DFT results

With r2SCAN+rVV10 with HSE06 band edges, we obtain for Cd_Mo in 2H-molybdenum diselenide (space group P63/mmc) a transition level above valence band (-1/-2) of 1.05 eV and a transition level below conduction band (-1/-2) of 0.35 eV.
With RPBE//r2SCAN+rVV10, we obtain for the removal of one surface atom as Au(g) on Au(100) slab, initially bare, with Cl surface coverage of 5.9 atoms per square nanometre (1.34 nm² surface cell) (remark: not checked against measurements; an upper bound) a removal energy (at the easiest site found, with any ligands taken from the surface) of 2.59 eV.
Calculations on the etch step (*O)SiF2(CH3) + HCl(g) → *OH + SiClF2(CH3)(g) (HCl breaking the last Si-O back bond) on α-cristobalite SiO2(101) surface with 4.9 single silanols/nm² (1.63 nm² surface cell) with r2SCAN+rVV10 (remark: not checked against measurements) yield an adsorption energy before reaction (negative if bound) of -0.35 eV, a reaction energy (from the separated reactants to the separated products) of 0.47 eV, a reaction energy (from the separated reactants to the adsorbed products, before desorption) of 0.10 eV and a desorption energy of the gaseous product of 0.38 eV.
Calculations on a surface Ru atom (bonded to 9 Ru, and to Hf of the adsorbate; 0.1 Å below the adsorbate-free surface's top heavy atom) beside intact adsorbed Hf(OtBu)4 on adsorbate-free Ru (0001) facet (θ = 0.63 nm⁻²) with r2SCAN+rVV10 yield a shortest bond length Ru-Ru of 2.54 Å, a longest bond length Ru-Ru of 2.86 Å and a bond length Ru-Hf (to the adsorbate) of 2.59 Å.
With RPBE//rev-vdW-DF2, we obtain for the reaction HfNF2* → HfNF* + F* on Hf/N-terminated HfN(100) an activation barrier from the adsorbed reactant of 1.12 eV.
Calculations on a Cl atom (bonded to Hf; one of 2 alike) of intact adsorbed HfCl4 on aminated monoclinic HfO2(001) (bridging NH2: 3.8 nm⁻², bridging OH: 3.8 nm⁻²) (θ = 0.95 nm⁻²) with r2SCAN ΔSCF on r2SCAN+rVV10 geometries (remark: not checked against measurements; the surface is metastable, as it has a lower form) yield a core-level Cl 2p3/2 binding-energy shift (relative to Cl bonded to Hf in gaseous HfCl4) of -2.99 eV, an initial-state part of the Cl 2p3/2 shift (relative to Cl bonded to Hf in gaseous HfCl4) of -1.94 eV and a final-state (screening) part of the Cl 2p3/2 shift (relative to Cl bonded to Hf in gaseous HfCl4) of -1.05 eV.
With TASK on r2SCAN+rVV10 geometries, we obtain for a shorted capacitor of polar (Pca21) Hf0.5Zr0.5O2 (001) between Mo(110) electrodes (8 cation planes thick, ordered alloy, bcc Mo strained to fit the film, abrupt single-domain model, polarization counted from cubic fluorite, with Ta in place of the metal of the electrode's first plane at its top interface, polarized away from the top interface) (remark: the same calculation in HSE06 missed its lab check) an electron barrier (interface that the polarization points away from) of 1.57 eV, an electron barrier (interface that the polarization points toward) of 1.80 eV, a hole barrier (interface that the polarization points away from) of 3.78 eV and a hole barrier (interface that the polarization points toward) of 3.55 eV.
With DD-PBE0 on HSE06 geometries, we obtain for the Cl_C-Al_Si complex in 4H-silicon carbide (space group P63mc) (4H polytype, charge +1, spin 1/2, on the hexagonal site of C and the hexagonal site of Si, about Cs symmetry, nucleus: C with 4 Si at 1.83 to 1.91 Å, 1.83 Å from the atom with the most spin) an isotropic ¹³C hyperfine coupling a of 27.2 MHz, an axial ¹³C hyperfine coupling b (A∥ = a + 2b) of 1.41 MHz and a net spin on the atom (in its Voronoi cell) of 0.027 electrons.
With ωB97M-V//ωB97X-D3(BJ), we obtain for gaseous TaCl2(OH)⁻ (rearranged, anion of: dichloro(hydroxo)tantalum) a ground-state spin multiplicity of 2.
With DD-r2SCAN, we obtain for C on O's site in α-Al2O3 (space group R-3c) (net spin 0 μB at charge +6 and 1 μB at charge +5, in a metastable form at charge +5) (remark: it has rearranged away from the named sites; one charge is never the lowest (negative U); the same atoms are lower as another defect; an unsure charge correction; such values missed their lab check) an emission width at 0 K (electron capture at charge +6) of 0.75 eV and an emission width at 0 K (hole capture at charge +5) of 0.73 eV.
Calculations on an ordered monolayer of the alkyne C20H38 (C-H* + R-C≡CH → C-CH=CHR*, R = octadecyl) on diamond(111), with one H on each top C atom with r2SCAN+rVV10 on rev-vdW-DF2 geometries (remark: not checked against measurements; a small difference, which magnifies errors) yield a reaction energy per added molecule (on going from 3.65 to 4.56 per nm², negative if favourable) of -3.0 eV and a reaction energy per added molecule (on going from 4.56 to 5.21 per nm², negative if favourable) of -2.9 eV.
Calculations on bismuth-doped Si3Ge (P-4m2) containing 3.8×10²⁰ cm⁻³ of substitutional Bi_Si (1.04% of that sublattice) (chemically ordered alloy, supercell of neutral dopants, mm2 dopant site with 2 Si and 2 Ge nearest neighbors, lattice constants from undoped r2SCAN, SOC not included) with TASK on r2SCAN geometries (remark: not checked against measurements; another form is close in energy, and other methods may prefer it) yield a dopant scattering potential for electrons (rms matrix element times cell volume, between states 0.57 Å⁻¹ apart and 0.21 eV from the band edge) of 66 eV Å³.